{"compound": "PtNi3GeSi3", "space_group": "Pm", "system": "Pd_Ni (next to 2 Ge, 4 Ni and 4 Si), dopant: Pd, 16.7%", "method": "PBE", "density of states within about 0.4 eV of the Fermi energy [states/eV per atom]": 0.294}
{"compound": "BiSbSe3", "space_group": "R3m", "method": "PBE+D3(BJ)", "G_VRH [GPa]": 25.33, "isotropic Young's modulus in the Voigt–Reuss–Hill (VRH) scheme [GPa]": 62.77, "elastic stiffness coefficient c11 [GPa]": 89.82, "elastic stiffness coefficient c12 [GPa]": 24.35, "elastic stiffness coefficient c13 [GPa]": 25.34, "elastic stiffness coefficient c33 [GPa]": 47.36}